Calculations on Al<sub>5</sub>Ni<sub>4</sub>Pt in P4/mmm with PET-OMat-S (machine-learned potential) yield a softest optical mode frequency at q = 0 (negative if unstable) of 62.15 1/cm.
Calculations on Fe<sub>2</sub>OsP<sub>4</sub>Ru in Pm with TM yield a net magnetization of 0.0 μB/atom.
Calculations on Ba<sub>5</sub>Ga<sub>5</sub>Sn in P-6m2 with N12 yield a formation enthalpy of -0.5 eV per atom.
With r2SCAN-L, we obtain for Al<sub>2</sub>Ti in Cmmm (P = 1.5 GPa) a density of states N(E) averaged over approximately E<sub>F</sub> ± 0.2 eV of 0.425 states/eV per atom.
With PET-OMAD-S (machine-learned potential), we obtain for SnSi4C in Imm2 (-3.6% biaxial strain in the (001) plane) a volume of 18 Å3/atom.
Calculations on As<sub>4</sub>Ni<sub>3</sub>PtTi<sub>3</sub> in Cm with DFT (PBEsol) yield a volume of 16 Å3/atom.
Calculations on Ag<sub>2</sub>O<sub>7</sub>P<sub>2</sub> in C2/m with BEEF-vdW (remark: doubtful: it includes the strain energy of another functional's geometry) yield a formation enthalpy of -1.4 eV per atom.
Calculations on CW in P6<sub>3</sub>/mmc (keeping the WN lattice) with mBEEF yield a density of states N(E) averaged over approximately E<sub>F</sub> ± 0.2 eV of 0.266 states/eV per atom.
Calculations on Hf3Zr3CoSb2 in P-62m with PET-OMat-S (machine-learned potential) yield a bulk elastic modulus of 115 GPa.
With DFT (PBEsol), we obtain for SnGeSi8 in Imm2 (+1% uniaxial strain along [001]) a strain energy E<sub>s</sub> of 0.703 meV/atom and a σ (uniaxial, tension positive) of 1.073 GPa.
With SevenNet-0 (machine-learned potential), we obtain for CoGa<sub>4</sub>IrSc<sub>2</sub> in Amm2 a bulk elastic modulus of 120 GPa.
Calculations on AsBiLaLu in R3m (keeping the LaLuSbBi lattice) with WC yield a computed electronic band gap of 0.0 eV.
Calculations on Au2InBS4 in I-4 with hybrid DFT (HSE06) yield a computed electronic band gap of 1.1 eV.
With rev-vdW-DF2, we obtain for O<sub>7</sub>P<sub>4</sub>Se in P-1 a formation enthalpy of -1.6 eV per atom.
With rMS-RPBEl, we obtain for In<sub>4</sub>Pd<sub>2</sub>Sc<sub>3</sub> in P-6 a density of states N(E) averaged over approximately E<sub>F</sub> ± 0.2 eV of 0.341 states/eV per atom.
Calculations on Co<sub>2</sub>FeGa in P4/mmm with DFT (PBEsol) yield a softest optical mode frequency at q = 0 (negative if unstable) of 126.8 1/cm.